According to PET-OMAD-S (machine-learned potential), In2Ba (P4/nmm) (-3% uniaxial strain along [110]) has a strain energy per atom of 4.181 meV per atom and a σ_uniaxial (tensile > 0) of -1.389 GPa.

At the GFN1-xTB (tight binding) level, SnSi5 (Imm2) (-3% biaxial strain in the (001) plane, other dimensions held) shows a strain energy per atom of 26.68 meV per atom and an average in-plane normal stress (+ tensile, − compressive) of -6.538 GPa.

According to SevenNet-0 (machine-learned potential), ZnMgO2 (P3m1) (+3% biaxial strain in the (0001) plane, other dimensions held) has a strain energy per atom of 18.87 meV per atom and an average in-plane normal stress (+ tensile, − compressive) of 7.699 GPa.

At the PET-OMat-S (machine-learned potential) level, wurtzite SiGe (P63mc) (+0.8% biaxial strain in the (10-10) plane) shows a strain energy per atom of 1.352 meV per atom and an average in-plane normal stress (+ tensile, − compressive) of 1.266 GPa.

At the GGA-PBE level, a sheet of Mg2SiSe6S (+0.75% biaxial strain in its plane) (remark: doubtful: the cells may differ in a second way, such as a distortion that only some of them made, so their differences needn't come from the stated change) shows a strain energy per atom of 43.99 meV per atom and an average in-plane stress (tensile positive) of 2.622 N/m.

According to MACE-MPA-0 (machine-learned potential), Ti2SrCaO6 (Pmm2) (+1.5% uniaxial strain along [100]) has a strain energy per atom of 1.724 meV per atom and a σ_uniaxial (tensile > 0) of 3.039 GPa.

At the PET-OMAD-S (machine-learned potential) level, rock-salt TiN (Fm-3m) (+1.5% biaxial strain in the (001) plane) shows a strain energy per atom of 8.303 meV per atom and an average in-plane normal stress (+ tensile, − compressive) of 9.178 GPa.

At the SevenNet-l3i5 (machine-learned potential) level, CrNbCN (P3m1) (+3% biaxial strain in the (11-20) plane) shows a strain energy per atom of 18.87 meV per atom and an average in-plane normal stress (+ tensile, − compressive) of 8.198 GPa.

According to MACE-MPA-0+D3(BJ) (machine-learned potential), aluminum arsenate (I-4) (-0.8% biaxial strain in the (001) plane) has a strain energy per atom of 0.184 meV per atom and an average in-plane normal stress (+ tensile, − compressive) of -0.218 GPa.

At the PBE+D3(BJ) level, GeBi2I2 (R-3m) (+1.2% biaxial strain in the (0001) plane) shows a strain energy per atom of 1.858 meV per atom and an average in-plane normal stress (+ tensile, − compressive) of 0.781 GPa.

According to GGA-PBEsol, PbAg2Ba (R-3m) (-2% uniaxial strain along [0001]) (remark: doubtful) has a strain energy per atom of 1.367 meV per atom.

According to SevenNet-l3i5 (machine-learned potential), tin nitride (P31c) (-1.2% uniaxial strain along [1-100]) has a strain energy per atom of 0.894 meV per atom and a σ_uniaxial (tensile > 0) of -1.347 GPa.

According to rev-vdW-DF2, MoWS2Te2 (P-6m2) (+1% biaxial strain in the (10-10) plane, other dimensions held) has a strain energy per atom of 1.126 meV per atom and an average in-plane normal stress (+ tensile, − compressive) of 1.076 GPa.

At the LAK level, 2H-silicon carbide (-1.5% biaxial strain in the (0001) plane) shows a strain energy per atom of 9.623 meV per atom and an average in-plane normal stress (+ tensile, − compressive) of -10.04 GPa.

According to GGA-PBE, In4BP5 (Cm) (+2% biaxial strain in the (001) plane) has a strain energy per atom of 6.292 meV per atom and an average in-plane normal stress (+ tensile, − compressive) of 2.207 GPa.

According to MACE-MPA-0 (machine-learned potential), a sheet of SbVSe4 (-1.6% uniaxial strain in its plane, at right angles to a shortest lattice vector) has a strain energy per atom of 1.442 meV per atom and a 2D uniaxial stress σ (positive in tension) of -0.715 N/m.

According to GGA-PBEsol, GaIn3O6 (R3) (+1.2% biaxial strain in the (11-20) plane) has a strain energy per atom of 2.642 meV per atom and an average in-plane normal stress (+ tensile, − compressive) of 2.949 GPa.

At the PET-MAD-S 1.6 (machine-learned potential) level, B8N7P (Pm) (+0.8% uniaxial strain along [010]) shows a strain energy per atom of 0.918 meV per atom and a σ_uniaxial (tensile > 0) of 5.430 GPa.

At the MACE-MPA-0 (machine-learned potential) level, aluminum tantalate (Cmc2_1) (+2.25% biaxial strain in the (001) plane) shows a strain energy per atom of 11.04 meV per atom and an average in-plane normal stress (+ tensile, − compressive) of 6.397 GPa.

According to MACE-MPA-0 (machine-learned potential), GaScGeSiO7 (P1) (-2% biaxial strain in the (001) plane) has a strain energy per atom of 6.770 meV per atom and an average in-plane normal stress (+ tensile, − compressive) of -4.708 GPa.

At the PET-OMAD-S (machine-learned potential) level, NbTa3C4 (C2/m) (+3% biaxial strain in the (001) plane, other dimensions held) shows a strain energy per atom of 40.54 meV per atom and an average in-plane normal stress (+ tensile, − compressive) of 18.55 GPa.

According to PET-MAD-S 1.6 (machine-learned potential), orthorhombic La-123 (+3% biaxial strain in the (001) plane, other dimensions held) has a strain energy per atom of 22.92 meV per atom and an average in-plane normal stress (+ tensile, − compressive) of 8.293 GPa.

At the DFT-LDA level, NbTaLi2O6 (R-3) (+2.4% biaxial strain in the (0001) plane) shows a strain energy per atom of 9.140 meV per atom and an average in-plane normal stress (+ tensile, − compressive) of 5.843 GPa.

At the GGA-PBE level, AlGaAsSb (R3m) (+2% biaxial strain in the (0001) plane, other dimensions held) shows a strain energy per atom of 7.887 meV per atom and an average in-plane normal stress (+ tensile, − compressive) of 2.311 GPa.